DFT results

Ti3Se7 (P-1, #2) (element: Mg) was studied in r2SCAN+rVV10, where its calculated electronic band gap with the voids filled by Mg atoms equals 0.00 eV.
Within AFQMC on cohesion (against r2SCAN), YSc5N6 (C2/m) is found to have an AFQMC correction to the cohesive energy of -0.01 eV atom⁻¹.
MnPt2AsF3 (P-1, #2) was studied in r2SCAN+rVV10, where its theoretical density equals 8.56 g cm⁻³, its energy relative to competing phases equals 76 meV atom⁻¹, its crystal binding energy relative to isolated atoms equals 4.76 eV atom⁻¹ and its total DOS at the Fermi energy equals 0.23 per eV per atom.
NaTlRhMo2O3(PO4)3 (Pmmn) was studied in r2SCAN+U, where its theoretical density equals 4.66 g cm⁻³.
Within DFT-r2SCAN, BiGaO3 (P63/mmc) is found to have a bulk modulus B of 163 GPa.
Within DFT-r2SCAN, RbK2LiGe3Si (Pnma) is found to have an E_f of -0.28 eV atom⁻¹.
Within PBEsol+DMFT at 600 K with a fixed double counting, paramagnetic, Ti4CrMnInAl (Pmm2, #25) (double counting: fixed, bands: pbesol, kelvin: 600) is found to have a DMFT-calculated electronic gap of the paramagnet of 0.0 eV, a m*/m_band (DMFT) of 2.58, a DMFT-calculated electronic heat capacity coefficient per f.u. of 81.3 mJ/(mol K²), a long-lived local magnetic moment (DMFT) of 1.89 Bohr magnetons and an instantaneous local moment (DFT+DMFT) of 2.83 Bohr magnetons.
Fe7Pd4Ga (P-3m1) (double counting: fixed, bands: pbesol, kelvin: 600) was studied in PBEsol+DMFT at 600 K with a fixed double counting, where its spectral weight on magnetic ions normalised to the total at the poorer edge of the DMFT energy gap, assigned 0 if there is no gap or a broad band sets it equals 0.00 % and its mean long-time local moment on iron in dynamical mean-field theory equals 2.46 Bohr magnetons.
Within DFT-r2SCAN, ZnI2 (I-42d, #122) is found to have a total magnetic moment per atom of 0.00 Bohr magnetons per atom.
The (105) surface of Ni4Pd (I4/mmm) was studied in r2SCAN+rVV10, where its E_vac − E_F equals 4.89 eV.
ScCo4Al8 (I4/mmm, #139) was studied in DFT-r2SCAN (remark: the magnetic order is undecided), where its maximum local magnetic moment equals 0.71 Bohr magnetons, its saturation magnetic polarisation J_s equals 0.00 T, its Fermi-level spin polarization magnitude equals 0.00 % and its E(lowest non-FM order) − E(FM) equals -2 meV per magnetic atom.
Mo2O5 (Cccm, #66) was studied in r2SCAN+U, where its theoretical density equals 3.24 g cm⁻³ and its energy relative to competing phases equals 72 meV atom⁻¹.